Computed values

With r²SCAN, we obtain for In2GaB2N5 (#8) a highest zone-center phonon frequency of the computed cell of 938.7 cm-1.
Calculations on NbVF6 (I4/mmm) (+4.5% biaxial strain in the (001) plane) with MACE-MPA-0 (machine-learned potential) yield a highest zone-center phonon frequency of the computed cell of 520.4 cm-1, a total energy per atom referenced to zero strain of 37.79 meV per atom and an avg. in-plane stress (+ = tension) of 6.668 GPa.
With MACE-MPA-0 (machine-learned potential), we obtain for SnTiTe2Se2 (#5) a highest zone-center phonon frequency of the computed cell of 272.5 cm-1.
With SevenNet-l3i5 (machine-learned potential), we obtain for the Mg-Ni-Rh compound Mg4NiRh (#10) (remark: doubtful: it relaxed to a cell whose proportions differ from the given one's by over 8%) a highest zone-center phonon frequency of the computed cell of 294.1 cm-1 and a formation energy referenced to the I4/mmm phases of Mg2Rh and Mg2Ni of -1.564 meV per atom.
Calculations on GaIn3S4Te2 (#1) with r²SCAN yield a highest zone-center phonon frequency of the computed cell of 377.7 cm-1 and a formation energy referenced to the Cc phases of Ga2S2Te and In2S2Te of 3.913 meV per atom.
Calculations on HfCs2Cl4Br2 (#139) with r²SCAN yield a highest zone-center phonon frequency of the computed cell of 307.8 cm-1.
With SevenNet-0 (machine-learned potential), we obtain for strontium lead oxide (Sr2PbO4) (#64) a highest zone-center phonon frequency of the computed cell of 587.2 cm-1.
With MACE-MPA-0+D3(BJ) (machine-learned potential), we obtain for MgVO2 (C2/m) (+2% uniaxial strain along [100]) a highest zone-center phonon frequency of the computed cell of 476.5 cm-1, a total energy per atom referenced to zero strain of 2.492 meV per atom and a uniaxial stress σ (positive in tension) of 3.823 GPa.
With EAM (force field), we obtain for the Ni-Ag-Al compound Ni2AgAl (#69) (remark: doubtful: it relaxed to a cell whose proportions differ from the given one's by over 8%) a highest zone-center phonon frequency of the computed cell of 300.9 cm-1.
Calculations on Ga2PN (#26) with r²SCAN yield a highest zone-center phonon frequency of the computed cell of 591.6 cm-1 and a formation energy referenced to the P63mc phases of GaN and GaP of 184.1 meV per atom.
With HSE, we obtain for Ga2SiS (#122) a highest zone-center phonon frequency of the computed cell of 413.7 cm-1.
Calculations on titanium tantalum silicide (TiTaSi) (#129) with PET-OMat-S (machine-learned potential) yield a highest zone-center phonon frequency of the computed cell of 367.5 cm-1.